First-principles data

When trigonal Li$_{2}$Mg$_{5}$Ge$_{2}$Te$_{8}$ (P-3m1) is calculated with r2SCAN+rVV10, the theoretical density is 4.96 g/cm^3 and the atomization energy per atom is 3.15 eV per atom.
When tetragonal BaAuTlPb$_{2}$ (I4mm) is calculated with r²SCAN, the theoretical density is 10.14 g/cm^3, the ΔE vs. competing phases is -3 meV per atom, the atomization energy per atom is 3.10 eV per atom and the density of states at the Fermi level is 0.41 per eV per atom.
When tetragonal TiZnAl$_{2}$ (P4/mmm) is calculated with r²SCAN, the theoretical density is 4.62 g/cm^3, the ΔE vs. competing phases is -13 meV per atom, the atomization energy per atom is 3.76 eV per atom and the density of states at the Fermi level is 0.30 per eV per atom.
We ran r²SCAN on tetragonal AgCu$_{2}$AsTe$_{4}$ (I-42m) and found that its theoretical density is 6.08 g/cm^3, its ΔE vs. competing phases is 11 meV per atom, its atomization energy per atom is 2.88 eV per atom and its density of states at the Fermi level is 0.16 per eV per atom.
We ran r²SCAN on NaHgP (P63/mmc) and found that its theoretical density is 6.13 g/cm^3, its ΔE vs. competing phases is 67 meV per atom, its atomization energy per atom is 1.93 eV per atom and its density of states at the Fermi level is 0.02 per eV per atom.
When Zr5RuSb3 (P-62m) (no spin) is calculated with r²SCAN, the theoretical density is 7.98 g/cm^3, the atomization energy per atom is 5.44 eV per atom and the density of states at the Fermi level is 0.693 per eV per atom.
We ran LDA on rhombohedral YCuOSe (R-3m) and found that its theoretical density is 6.53 g/cm^3.
We ran r²SCAN on Hf3PdH2 (Pmmm) and found that its theoretical density is 12.52 g/cm^3, its ΔE vs. competing phases is 34 meV per atom and its density of states at the Fermi level is 0.61 per eV per atom.